First-principles data

r²SCAN+rVV10 predicts that V2SiTe4 (space group P21/c) has an average QTAIM charge of V of 1.04 e, an average QTAIM charge of Si of 0.05 e and an average QTAIM charge of Te of -0.53 e.